Calculated properties

| formula | space group | theory | remark | result |
|---|---|---|---|---|
| orthorhombic NbVO5 | Pna2_1 | r²SCAN | - | static permittivity 77 |
| orthorhombic LaTeBr | Pmmn | r²SCAN+D4 | - | net moment 0.0 μB/atom |
| tetragonal Zn2GeS4 | I-4 | r²SCAN | - | volume 21 Å³/atom |
| cubic Li2InSb | Fm-3m | HSE06 | - | volume 21 Å³/atom |
| rhombohedral CaMgTi2O6 | R3 | r²SCAN | without LO-TO splitting | top optical phonon 814 cm-1 |
| K2CdCl2F2 | I4/mmm | r²SCAN | - | density 3.21 g/cm³; energy above competing phases -19 meV/atom; cohesive energy 3.39 eV/atom |
| beta-sodium aluminate | - | r²SCAN | - | static permittivity 6 |
| tetragonal RbLu2F7 | I-4m2 | r²SCAN | - | net moment 0.0 μB/atom |
| cubic Y2RuAl | Fm-3m | a learned potential, quasi-harmonic to first order, on a structure that the potential relaxed and DFT didn't | - | thermal expansion along c at 300 K by a learned potential 9.1 10⁻⁶/K |
| orthorhombic TaPdAu2 | Pmmn | r²SCAN | - | energy of formation -0.2 eV/atom |
| Ac2Ir2I | P63/mmc | r²SCAN+rVV10 | - | energy of formation -1.1 eV/atom |
| cubic Li5Pt6P6 | Im-3m | r²SCAN | - | density 8.88 g/cm³; cohesive energy 4.38 eV/atom; states at Fermi level 0.106 per eV per atom |